Rh(111) with adsorbed CH<sub>3</sub>CH<sub>2</sub>I | rev-vdW-DF2 (remark: this method missed its lab check on binding energies) | ΔG<sub>ads</sub> (harmonic approximation, 200 °C, 10 Pa): -0.12 eV | ΔG<sub>ads</sub> (harmonic approximation, 300 °C, 10 Pa): 0.12 eV | ΔG<sub>ads</sub> (harmonic approximation, 400 °C, 10 Pa): 0.36 eV